DFT results

CaMgF₄ in I4₁/a, #88; r2SCAN, with faces that a learned potential relaxed and DFT didn't; 5 nm particle formation energy from slabs optimized with a machine learning potential rather than DFT: -3.917 eV per atom
BaZn₂F₆ in C2/m, #12; r2SCAN, with faces that a learned potential relaxed and DFT didn't; 5 nm particle formation energy from slabs optimized with a machine learning potential rather than DFT: -3.035 eV per atom
Zr2As3Se in P4/nmm; r2SCAN, with faces that a learned potential relaxed and DFT didn't; 5 nm particle formation energy from slabs optimized with a machine learning potential rather than DFT: -0.922 eV per atom
NdInTe₄ in P4/nbm, #125, face: (0 0 1); r2SCAN+rVV10, with faces that a learned potential relaxed and DFT didn't; 5 nm particle formation energy from slabs optimized with a machine learning potential rather than DFT: -0.667 eV per atom
monazite praseodymium phosphate; r2SCAN, with faces that a learned potential relaxed and DFT didn't; 5 nm particle formation energy from slabs optimized with a machine learning potential rather than DFT: -3.143 eV per atom
BaGaGeH in P3m1, face: (0 0 1); r2SCAN, with faces that a learned potential relaxed and DFT didn't; 5 nm particle formation energy from slabs optimized with a machine learning potential rather than DFT: -0.466 eV per atom
CaBe₂P₂ in P3̄m1, #164; r2SCAN, with faces that a learned potential relaxed and DFT didn't; 5 nm particle formation energy from slabs optimized with a machine learning potential rather than DFT: -0.763 eV per atom
EuCo₂P₂ in I4/mmm, #139, face: (0 0 1); PBE, with faces that a learned potential relaxed and DFT didn't; 5 nm particle formation energy from slabs optimized with a machine learning potential rather than DFT: -0.771 eV per atom
LuYO₂Cl₂ in P4mm, #99, face: (0 0 1); r2SCAN+rVV10, with faces that a learned potential relaxed and DFT didn't; 5 nm particle formation energy from slabs optimized with a machine learning potential rather than DFT: -3.358 eV per atom
Cu2ZnO4 in I41/amd; r2SCAN, with faces that a learned potential relaxed and DFT didn't; 5 nm particle formation energy from slabs optimized with a machine learning potential rather than DFT: -0.780 eV per atom
LiCuNb2S4 in R-3m, face: (0 0 1); r2SCAN, with faces that a learned potential relaxed and DFT didn't; 5 nm particle formation energy from slabs optimized with a machine learning potential rather than DFT: -1.035 eV per atom
PrNi₂P₂ in I4/mmm, #139; r2SCAN, with faces that a learned potential relaxed and DFT didn't; 5 nm particle formation energy from slabs optimized with a machine learning potential rather than DFT: -0.865 eV per atom
Y₃Ni₄I in P6̄m2, #187; r2SCAN+rVV10, with faces that a learned potential relaxed and DFT didn't; 5 nm particle formation energy from slabs optimized with a machine learning potential rather than DFT: -0.401 eV per atom
Ta₃S₂ in P2₁, #4; r2SCAN, with faces that a learned potential relaxed and DFT didn't; 5 nm particle formation energy from slabs optimized with a machine learning potential rather than DFT: -0.701 eV per atom